Formula, Symmetry, Theory, Remark, Result
NbTlNa2O4, I-42m, HSE06, -, calculated widest gap near the Fermi level 4.586 eV; calculated gap between filled and empty levels 4.586 eV
H2CuSe2O6, P21/c, HSE06, not the ground state; doubtful, calculated widest gap near the Fermi level 3.613 eV